orthorhombic Sc3TaCo4 (Pmmm) | r2SCAN meta-GGA | ω_p: 3.61 eV | r.m.s. Fermi speed: 4.86 ×10⁵ m/s | ρλ: 19.2 ×10⁻¹⁶ Ω m² | smallest intraband plasma frequency: 2.78 eV | plasma frequency along the direction where it is highest: 4.24 eV | product of resistivity and electron mean free path along the most favourable axis: 15.0 ×10⁻¹⁶ Ω m²
tetragonal Dy2Mn3Si5 (P4/mnc) | r2SCAN meta-GGA | number of 5d electrons per dysprosium atom in filled states: 2.5 | centre of gravity of the occupied Dy 5d states with respect to the Fermi energy: -3.13 eV | number of 3d electrons per manganese atom in filled states: 5.9 | centre of gravity of the occupied Mn 3d states with respect to the Fermi energy: -2.39 eV | number of 3p electrons per silicon atom in filled states: 2.9 | centre of gravity of the occupied Si 3p states with respect to the Fermi energy: -3.96 eV
Na2Au2ThTe4 (C2/m) | r2SCAN+rVV10 shifted to the HSE06 gap | calculated offset of the absorption onset above the band gap: 0.54 eV | optical absorption edge at 10 μm⁻¹ (direct transitions only): 1.93 eV | α_direct at λ = 589 nm: 11 per μm | ideal solar cell efficiency for a 0.5 μm thick absorber with direct absorption only: 11.0 %
Sc6Ga2ON (Fm-3m) | r2SCAN meta-GGA | imaginary dielectric function ε_2 (interband only) at 3 eV: 12 | imaginary dielectric function ε_2 (interband only) at 5 eV: 10